{"formula": "alpha-UH2O4", "case": "niobium at the uranium position, 1 out of 8", "xc": "DFT-PBEsol", "total spin magnetic moment of the cell [μB]": 0.927, "maximum site-projected spin moment [μB]": 0.108}
{"formula": "triclinic CdGe2O5", "sg": "P-1", "case": "copper at the cadmium position, 1 out of 4", "xc": "DFT-PBEsol", "total spin magnetic moment of the cell [μB]": 1, "maximum site-projected spin moment [μB]": 0.623}
{"formula": "H4MnO2Br2", "sg": "C2/m", "case": "Te substituting for Br, 1 in 8", "xc": "MS1", "remark": "not the ground state", "total spin magnetic moment of the cell [μB]": 19, "maximum site-projected spin moment [μB]": 4.553}
{"formula": "cubic CsRbSnI6", "sg": "F-43m", "case": "iron at the tin position, 1 out of 4", "xc": "TPSSh", "remark": "doubtful", "total spin magnetic moment of the cell [μB]": 3.995}
{"formula": "rhombohedral RbLi2BiCl6", "sg": "R-3", "case": "silicon at the bismuth position, 1 out of 4", "xc": "DFT-PBEsol", "total spin magnetic moment of the cell [μB]": 1, "maximum site-projected spin moment [μB]": 0.344}
{"formula": "KDP-type H6AsNO4", "case": "sulfur at the nitrogen position, 1 out of 4", "xc": "DD-r2SCANH", "total spin magnetic moment of the cell [μB]": 1}
{"formula": "chalcopyrite silver indium selenide", "case": "cobalt at the indium position, 1 out of 8", "xc": "DFT-PBEsol", "total spin magnetic moment of the cell [μB]": 2.001, "maximum site-projected spin moment [μB]": 1.648}
{"formula": "monoclinic TeSO4", "sg": "Cc", "case": "nitrogen at the oxygen position (site 2 of 4), 1 out of 16", "xc": "DFT-PBEsol", "total spin magnetic moment of the cell [μB]": 1, "maximum site-projected spin moment [μB]": 0.174}
{"formula": "triclinic MnGa2S2Se2", "sg": "P1", "case": "neutral selenium-on-sulfur antisite (site 1 of 2), 35-atom supercell", "xc": "DFT-PBEsol", "total spin magnetic moment of the cell [μB]": 25, "maximum site-projected spin moment [μB]": 4.100}
{"formula": "trigonal Pb6S5Se", "sg": "P-3m1", "case": "nitrogen at the sulfur position (site 2 of 3), 1 out of 15", "xc": "r2SCAN+rVV10", "remark": "doubtful: the moment doesn't fit the electron count, so bands are partly filled on this k-mesh", "total spin magnetic moment of the cell [μB]": 0.752, "maximum site-projected spin moment [μB]": 0.108}
{"formula": "orthorhombic osmium tetrachloride", "sg": "Cmmm", "case": "antimony at the osmium position, 1 out of 6", "xc": "r2SCAN+rVV10", "remark": "doubtful", "total spin magnetic moment of the cell [μB]": 3}
{"formula": "AgFeI4", "sg": "I-4", "case": "Se substituting for I, 25% Se", "xc": "r2SCANh", "remark": "not the ground state", "total spin magnetic moment of the cell [μB]": 4, "maximum site-projected spin moment [μB]": 3.609}